Simulation summary

ZnSe (R3m), substitutional Ag impurity at the Zn site (site 1 of 3), 1 in 12 / PET-OMat-S (machine-learned potential) / substitution energy: 1.62 eV
MgCd3Se3Te (P3m1), substitutional As impurity at the Se site (site 3 of 3), 1 in 12 / HSE06 hybrid DFT (remark: doubtful: it includes the strain energy of another functional's geometry) / substitution energy: 2.37 eV
Ga7AlP6As2 (Cmm2), substitutional Te impurity at the As site, 1 in 4 / HSE06 hybrid DFT (remark: doubtful: it includes the strain energy of another functional's geometry) / substitution energy: 1.62 eV
LaAlTe2 (Pm), substitutional Bi impurity at the Te site (next to 1 Al), 1 in 12 / AM05 (remark: doubtful: it includes the strain energy of another functional's geometry) / substitution energy: 1.71 eV